{"compound": "amorphous InGaZnO_x (In/Ga/Zn molar ratio 1/1/2)", "system": "Zn atom (neighbours O at 1.97, 2.03 and 2.11 Å; H at 1.64 Å; nearest metal Zn at 2.77 Å; 1.64 Å from the defect) at interstitial H (charge -1; as H on metal; nearest metals Zn at 1.6 Å, Zn at 1.9 Å, Zn at 2.6 Å, Ga at 2.8 Å and Zn at 3.2 Å)", "method": "r2SCAN meta-GGA", "remark": "not checked against measurements; a learned potential made the glass; usually not the lowest form at this charge; without the cell's charged background, about 0.2 eV higher per unit of positive charge; with the core hole its sign may differ", "initial-state Zn 1s core-level binding energy shift relative to the Zn average in the defect-free film [eV]": 1.01, "change in the atom's initial-state Zn 1s binding energy on introducing the defect [eV]": 0.37}
{"compound": "SiGe", "space_group": "#216", "system": "Si knock-on, bonded to 4 Ge, 144-atom cell at 0 K, kicked along [-1 -0.72 0.65], 11° from pointing at a bonded neighbour, on a line that passes 0.5 Å from the Ge atom 2.4 Å ahead", "method": "r²SCAN molecular dynamics", "peak kinetic energy of any non-PKA atom (18.8 eV recoil) [eV]": 10.2, "peak kinetic energy of any non-PKA atom (20.6 eV recoil) [eV]": 11.3}
{"compound": "a-InGaZnO₄ (cooling rate 270 K/ps)", "system": "Zn atom (bonded to 4 O at 1.89 to 2.06 Å), defect-free, quenched sample 8", "method": "HSE06 on r²SCAN geometries", "remark": "such values missed their lab check; a learned potential made the glass", "⁶⁷Zn quadrupolar coupling constant C_Q [MHz]": -24.6}
{"compound": "the reaction SiHOC(CF3)(CHC(CF3)(O))* → SiOC(CF3)(CHC(CF3)(O))* + H* on Ru(0001)", "method": "harmonic transition-state theory on RPBE//rev-vdW-DF2", "200 °C forward rate constant, log10(k/s⁻¹)": 12.3, "300 °C forward rate constant, log10(k/s⁻¹)": 12.5, "400 °C forward rate constant, log10(k/s⁻¹)": 12.6, "log₁₀(k_−1/s⁻¹), reverse step, per site with θ = 1 for each reacting adsorbate, T = 300 °C": 10.2}
{"compound": "(101) face of alpha-cristobalite SiO₂ carrying 4.9 hydroxyls per square nanometre as single silanols", "system": "O atom (in CH4InO; bonded to H and In; accepting an H bond from O) of the adsorbed product of the step O-InMe2* + H2O → O-InMe(OH)* + CH4 (earlier: InMe3 binds at O-H and loses Me as CH4), coverage 0.61 per nm²", "method": "r²SCAN on r²SCAN+rVV10 geometries", "remark": "the product may have lower forms", "Q_Bader of O (ground state) [e]": -1.25, "Bader charge of O with the core hole (hole charge included) [e]": -0.93, "screening electrons gained by the adsorbate with the core hole (Bader count, which overstates charge transfer)": 0.15}
{"compound": "F on O's site in amorphous In-Ga oxide (In:Ga = 3:1)", "system": "at an O site originally bonded to Ga at 1.84 Å, Ga at 1.98 Å, In at 2.24 Å, In at 2.43 Å", "method": "HISS", "remark": "a learned potential made the glass; not checked against measurements; one site in one model", "ΔE for filling V_O with ½F₂ (q = 0 → +1, E_F = E_CBM, negative if favorable) [eV]": -5.17, "ΔE for filling V_O with ½F₂ (q = +2 → +1, E_F = E_CBM, negative if favorable) [eV]": -4.74}
{"compound": "NiSi", "space_group": "#62", "system": "freestanding 0.67 nm thick membrane with (010) surface orientation, made, 4 atomic layers, 300 K, current along [100]", "method": "RPBE on rescaled r²SCAN geometries", "remark": "not checked against measurements", "ballistic electrical conductance per unit transverse length [G₀/nm]": 5.71, "G_ballistic/A [×10¹⁵ S/m²]": 0.652, "ballistic conductance per unit area relative to bulk": 1.02, "σ/σ_bulk in the constant relaxation time approximation with τ = τ_bulk": 0.636}
{"compound": "amorphous In-Ga-Zn oxide (In:Ga:Zn = 1:1:4)", "system": "Zn atom (neighbours O at 1.97, 1.98 and 2.02 Å; H at 1.63 Å; nearest metal Zn at 2.63 Å; 1.63 Å from the defect) at an O vacancy holding two H (charge 0; as two H on metals; the missing O was bonded to 1 In and 3 Zn; nearest metals Zn at 1.9 Å, Zn at 2.1 Å, Zn at 2.3 Å, In at 2.6 Å and Zn at 3.1 Å)", "method": "HSE06 on r²SCAN geometries", "remark": "such values missed their lab check; a learned potential made the glass", "⁶⁷Zn quadrupolar coupling constant C_Q [MHz]": 20.4, "electric-field-gradient (EFG) asymmetry η": 0.11}
{"compound": "substitutional Ti at the Mo site 0.6 Å below the Si-terminated Mo₃Si(110) surface", "method": "rev-vdW-DF2", "remark": "this method missed its lab check on pure metals", "substitutional formation energy E_form (Ti supplied by solid titanium, Mo removed to solid molybdenum) [eV]": -1.11, "E_seg (vs. equivalent site 4.1 Å deep, negative when this site is preferred) [eV]": -0.26}
{"compound": "Si₃N₄", "system": "N knock-on, β-Si3N4 structure, off the threefold axes, bonded to 3 Si, 182-atom cell at 0 K, kicked about 3° off [11-20], 60° from pointing at a bonded neighbour, on a line that passes 1.4 Å from the N atom 2.5 Å ahead, one trajectory after a recoil of 24.8 eV", "method": "r²SCAN molecular dynamics", "PKA displacement at t = 2.43 fs [angstrom]": 0.44, "PKA displacement at t = 3.66 fs [angstrom]": 0.65, "PKA displacement at t = 5.58 fs [angstrom]": 0.97, "PKA displacement at t = 7.63 fs [angstrom]": 1.28, "PKA displacement at t = 11.4 fs [angstrom]": 1.78, "PKA displacement at t = 17.85 fs [angstrom]": 2.49}
{"compound": "the aqueous reaction HCl + Te(GeH3)(GeH2OH) → TeH(GeH3) + GeH2Cl(OH)", "system": "undissociated molecules at 1 mol/L in pure water, no explicit solvent", "method": "r²SCAN-D4/SMD//B3LYP-D4", "remark": "checked against only a few measurements", "reaction free energy at 25 °C [kJ/mol]": -20.3}
{"compound": "reaction cyclo[CH(Si)CHCHCHCH]* → (Cp)* + Si* on Si-terminated TiSi(210) (axes b < c < a)", "method": "rev-vdW-DF2", "remark": "this method missed its lab check; the saddle has no imaginary mode on a rigid slab; the saddle is mainly another motion than the bond's breaking", "activation energy (E_a) relative to the adsorbed reactant state [eV]": 0.52}
{"compound": "amorphous HfF₄", "system": "reaction Hf* + 4 F* + 3 HCOOH(g) → Hf vacancy + HfF(HCOO)3(g) + 3 HF(g) at a top Hf atom (originally bonded to 6 F), 1.39 nm² cell", "method": "rev-vdW-DF2//r²SCAN+rVV10", "remark": "r2SCAN+rVV10 missed its lab check on which materials etch; one site of one small amorphous model", "ΔE_overall per atom removed [eV]": 2.85}
{"compound": "isolated V⁰–Mn⁰ atom pair", "system": "lowest electronic state found, relative to the separate atoms", "method": "scalar-relativistic Hartree-Fock", "remark": "not checked against measurements", "interatomic potential at 1.1 Å [eV]": 37.81, "interatomic potential at 1.2 Å [eV]": 25.49, "interatomic potential at 1.3 Å [eV]": 17.90, "interatomic potential at 1.4 Å [eV]": 13.11, "interatomic potential at 1.5 Å [eV]": 9.938, "interatomic potential at 1.6 Å [eV]": 7.718}
{"compound": "PbTiO₃(001) thin-film capacitor (polar tetragonal P4mm phase) with Ni-terminated NiAl(001) electrodes at zero bias (short circuit)", "system": "17 cation planes thick, ending in TiO2, CsCl-type NiAl strained to fit the film, abrupt single-domain model", "method": "LDA on r²SCAN+rVV10 geometries", "remark": "the same calculation in HSE06 missed its lab check; carriers spilled into the film in r2SCAN+rVV10, so barriers and fields reflect a pinned band edge, not the interface", "Schottky barrier for electrons Φ_Bn (P away from the contact) [eV]": 0.52, "electron barrier Φ_e at the interface with positive bound polarization charge [eV]": -0.42, "φ_Bp at the interface where P points from the electrode into the film [eV]": 1.06, "hole injection barrier at the electrode to which the polarization points [eV]": 2.00}
{"compound": "electron-attachment-induced NH₃ loss from gas-phase GeCl₄(NH₃) giving GeCl₄⁻", "method": "B2GP-PLYP-D3(BJ)//ωB97X-D3(BJ)", "remark": "not checked against measurements", "thermochemical threshold at 0 K [eV]": -1.73}
{"compound": "a-GaZnO (Ga:Zn = 5:1)", "system": "O atom (bonded to 2 Ga and 1 Zn; to 1 Ga and 2 Zn without the defect; 2.45 Å from the defect) at interstitial H (charge -1; as H on metal; nearest metals Zn at 1.7 Å, Ga at 1.7 Å, Zn at 3.1 Å, Ga at 3.2 Å and Zn at 3.2 Å)", "method": "r2SCAN meta-GGA", "remark": "not checked against measurements; a learned potential made the glass; usually not the lowest form at this charge; includes a lasting rearrangement of the glass; without the cell's charged background, about 0.2 eV higher per unit of positive charge; with the core hole its sign may differ", "initial-state O 1s core-level binding energy shift relative to the O average in the defect-free film [eV]": -1.00, "change in the atom's initial-state O 1s binding energy on introducing the defect [eV]": -0.49}
{"compound": "MoO2Cl adsorbed on Mo(321)", "method": "detailed balance with unit sticking on RPBE//rev-vdW-DF2", "remark": "the same calculation in rev-vdW-DF2 missed its lab check on binding energies", "log10 of the thermal desorption rate constant k_des in s⁻¹ at 200 °C": -32.1, "log10 of the thermal desorption rate constant k_des in s⁻¹ at 300 °C": -23.2, "log10 of the thermal desorption rate constant k_des in s⁻¹ at 400 °C": -17.0}
{"compound": "electron-attachment-induced SH loss from gas-phase CH₂SH giving CH₂⁻", "system": "parent molecule: sulfanylmethyl radical", "method": "CCSD(T)//ωB97X-D3(BJ)", "remark": "not checked against measurements", "thermochemical threshold at 0 K [eV]": 3.14}
{"compound": "AlN(0001) with NH₂ on three of every four top Al atoms and NH₃ on the fourth, with adsorbed MoCl₅", "system": "coverage 1.00 per nm², intact", "method": "rev-vdW-DF2//r²SCAN+rVV10", "remark": "not checked against measurements; the gap nearly closes, so it's sensitive to the cell and method; the slab has an unscreened polarization field; at best metastable, as a reacted form is lower in r2SCAN+rVV10", "E_ad (negative values indicate attraction to the surface) [eV]": -0.59}
{"compound": "reaction 1/2 [RhCl(CO)2]2(g) + 1/10 Si2H6(g) → Rh(s) + 1/5 SiCl2(g) + 2 CO(g) + 3/5 HCl(g)", "method": "RPBE//rev-vdW-DF2", "remark": "this method missed its lab check, putting depositions too far uphill", "electronic energy change of the reaction, ΔE [eV]": 1.64, "reaction free energy at 200 °C with each gas at 1 bar [eV]": 0.04, "reaction free energy at 300 °C with each gas at 1 bar [eV]": -0.27, "reaction free energy at 400 °C with each gas at 1 bar [eV]": -0.57}
{"compound": "atomic O adsorbed on θ-TaN(0001), with a full layer of NH in the places of the next N", "system": "coverage 1.12 per nm²", "method": "RPBE", "remark": "not checked against measurements; an idealized termination; a bond of the surface opens", "E_ad (negative values indicate attraction to the surface) [eV]": -5.21, "E_ads (vs. ½ O₂) [eV]": -2.31}
{"compound": "a-InZnO (In:Zn = 1:2)", "system": "O atom (bonded to 2 In and 2 Zn at 2.00 to 2.26 Å), defect-free, quenched sample 2", "method": "r²SCAN with semicore states", "remark": "such values missed their lab check; a learned potential made the glass", "¹⁷O quadrupole coupling C_Q (eQV_zz/h) [MHz]": 2.85}
{"compound": "MgAg2Zn", "space_group": "Fm-3m", "system": "r2SCAN structure", "method": "r²SCAN+SOC + Boltzmann transport with a constant mean free path", "remark": "not checked against measurements", "[ρ(B) − ρ(0)]/ρ(0) (orbital, B ⊥ J, mean of three axes, Bλ = 100 T nm) [%]": 0.68, "[ρ(B) − ρ(0)]/ρ(0) (orbital, B ⊥ J, mean of three axes, Bλ = 1000 T nm) [%]": 21, "relative resistivity change from orbital motion in a longitudinal magnetic field, averaged over three axes at Bℓ = 100 T nm [%]": 0.27, "relative resistivity change from orbital motion in a longitudinal magnetic field, averaged over three axes at Bℓ = 1000 T nm [%]": 9.8}